We ran rev-vdW-DF2 on the reaction SiC* → C* + Si* on Ru(0001) (remark: not checked against measurements) and found that its reaction energy with each species adsorbed separately is -0.31 eV.
When Br in place of one Ti atom 4.5 Å below the Si-terminated C49-TiSi2(021) surface (axes a < c < b, Br relaxes off the site) is calculated with r2SCAN+rVV10 on rescaled rev-vdW-DF2 geometries (remark: the same calculation in rev-vdW-DF2 missed its lab check on pure metals; the real surface would probably be partly covered by its own adatoms; metastable, as a structure with a displaced host atom lies over 1 eV lower), the Br_Ti defect formation energy with chemical potentials fixed by gas-phase HBr minus ½ H2 for Br and the elemental solid for Ti is 7.11 eV.
We ran ωB97M-V/SMD//B3LYP-D4 with no outer waters on aqueous-phase [WO2(C2HO4)(C2H2O4)(OH)(H2O)] (distorted octahedral, singlet, ligand bound by 2 carboxyl O, protonated at carboxyl O ×3; ligand, in any protonation state: oxalate) and found that its max q_IAO(H) is 0.447 e.
We ran ωB97X-D3(BJ) on gaseous AlBr2I⁺ (doublet, cation of: dibromoiodoaluminium) and found that its maximum Hirshfeld atomic spin population for Br is 0.28 and its Hirshfeld atomic spin population of iodine is 0.71.
We ran r2SCAN+rVV10//rev-vdW-DF2 on the dissociation step *CNH2 → *NH2 + *C on the Si-terminated (111) facet of NiSi2 (remark: not checked against measurements) and found that its reaction energy with each species adsorbed separately is -0.05 eV.
We ran DFT-r2SCAN on silicon replacing scandium in ScAl3 (Pm-3m) (rich limits set by the pure elements or spontaneous vacancies, ignoring other compounds) (remark: not checked against measurements) and found that its solution energy of Si under Al-rich conditions, relative to bulk Si is 1.62 eV and its solution energy of Si under Sc-rich conditions, relative to bulk Si is 3.58 eV.
When phosphorus replacing silicon in Si2N2O (Cmc21) (charge +1, atom: O with 1 P at 1.56 Å and 1 Si at 1.69 Å, 1.6 Å from the defect) is calculated with PBEsol ΔSCF on r2SCAN geometries (remark: such values missed their lab check), the E_B(O 1s) − E_B(O 1s, perfect crystal) is 1.69 eV.
We ran PW6B95-D3(BJ)//ωB97X-D3(BJ) on the gas-phase ligand exchange Mo(CH2CHCH2)Cp(CO)2 + AlH3 → MoHCp(CO)2 + AlH2(CH2CHCH2) (remark: not checked against measurements) and found that its H(products) − H(reactants) at 298 K is 119.1 kJ/mol.